| Formula | System | Functional | Remark | Molecular adsorption energy (negative if bound) [eV] |
|---|---|---|---|---|
| amorphous HfO<sub>2</sub> surface with an OH density of 6.7 nm⁻² | bis(ethylcyclopentadienyl)ruthenium adsorbed on a full inhibitor layer of bis(dimethylamino)dimethylsilane (bound by SiMe2(NMe2)2 + H* → SiC4H12N* + C2H7N; 1.7 per nm²), less one molecule per cell,, 1.19 nm² periodic slab model | r2SCAN+rVV10 | not checked against measurements; one patch of a glass that a learned potential made | -1.33 |